DFT results

Pb6 Se5 Te1 in C2/m, no. 12, (010) face, 19.6 Å film | GAM | valence band maximum below the vacuum level 4.36 eV
Al1 Au1 S2 in C2/c, no. 15, (001) face, 8.8 Å film | mTASK | valence band maximum below the vacuum level 5.84 eV
ordered CdSn₀.₅Si₀.₅P₂ in I4̄, no. 82, (100) face, 8.6 Å film | MS1 | valence band maximum below the vacuum level 5.18 eV
ordered Mg₀.₄Cd₀.₆S₀.₈Se₀.₂ in Imm2, no. 44, (010) face, 8.2 Å film | HSE06 | valence band maximum below the vacuum level 6.36 eV
Be1 Ge1 N2 in Pna2₁, no. 33, (010) face, 14.8 Å film | HISS+SOC | valence band maximum below the vacuum level 7.32 eV
Cd1 Pb1 Sn2 Te4 in C2/m, no. 12, (010) face, 8.8 Å film | r2SCAN+rVV10 | valence band maximum below the vacuum level 4.65 eV
ordered Mg₀.₅Cd₀.₅S, slab cut parallel to the (010) plane, about 13 Å thick | PBEsol+D3(BJ) | valence band maximum below the vacuum level 5.30 eV
ordered Sb₂S₀.₅Te₂.₅, atomically thin sheet | HSE06 | valence band maximum below the vacuum level 5.11 eV
silicon diarsenide (SiAs₂), atomically thin sheet | PBEsol+D3 | valence band maximum below the vacuum level 5.37 eV
Al3 As1 Sb2 in I4̄m2, no. 119, (100) face, 8.5 Å film | HISS | valence band maximum below the vacuum level 5.58 eV
chalcopyrite ZnSiSb₂, (110) face, 12.8 Å film | HSE06 | valence band maximum below the vacuum level 5.01 eV
Cs2SiH6 in Fm-3m, (110) surface, 11.8 Å film | PBEsol | valence band maximum below the vacuum level 4.35 eV
orthorhombic LuGaO₃, (100) face, 8.3 Å film | r2SCAN | valence band maximum below the vacuum level 6.43 eV
AuGaS2 in Cc, (010) surface, 12.6 Å film | EV93 | valence band maximum below the vacuum level 5.45 eV
Cs2BaCd2O4 in C2/m, (010) surface, 4.0 Å film | PBEsol | valence band maximum below the vacuum level 3.21 eV
CaGeO3 in R-3, (11-20) surface, 7.7 Å film | r2SCAN | valence band maximum below the vacuum level 6.22 eV
BiSbTe2Se, sheet | LAK (remark: doubtful) | valence band maximum below the vacuum level 5.36 eV
Ag1 Bi1 F2 S1 in Cmcm, no. 63, (100) face, 7.6 Å film | HSE06 | valence band maximum below the vacuum level 6.92 eV
hafnium tungstate (HfW₂O₈) in P3̄m1, no. 164, atomically thin sheet, 3 layers | TASK | valence band maximum below the vacuum level 9.58 eV
Ga2PAs in Pca21, (110) surface, 9.6 Å film | TASK | valence band maximum below the vacuum level 5.04 eV
fergusonite lutetium niobate, (010) face, 10.8 Å film | PBEsol | valence band maximum below the vacuum level 7.18 eV
CuSe2Cl in P21/c, sheet, 3 layers | r2SCAN+D3(BJ)-ATM | valence band maximum below the vacuum level 5.71 eV
La2 Mg1 Nb1 O6 in R3̄, no. 148, (112̄0) face, 11.4 Å film | r2SCAN | valence band maximum below the vacuum level 3.43 eV
stishovite (silicon dioxide), (100) face, 6.3 Å film | LDA | valence band maximum below the vacuum level 9.04 eV; vs observed: SiO2 (amorphous): ionisation energy = 9.4 eV